According to MACE-MPA-0 (machine-learned potential), InGa6Sb5As2 [R3m, #160] (remark: without LO-TO splitting) has a maximum zone-center phonon frequency (no LO-TO splitting) of 230 1/cm.
At the PBEsol level, Ca3Bi2 [R-3c] (on the lattice of Sr3Bi2) shows an average nearest-neighbor distance ⟨dNN⟩ of 3.323 Å and a ⟨dNN⟩ (Ca site, 4-fold coordination) of 3.329 Å.
According to vdW-DF3-opt2, Ti4Ag3Au5 [I4mm] (I4mm order with 30% unlike pairs) has a calculated VBM–CBM gap of 0.0 eV.
At the HSE06 level, MgAg2F8 [I422, #97] shows a lattice parameter along the a axis of 5.401 Å, a lattice constant c of 9.926 Å, a theoretical density of 4.497 g/cm³ and an average nearest-neighbor distance ⟨dNN⟩ of 1.941 Å.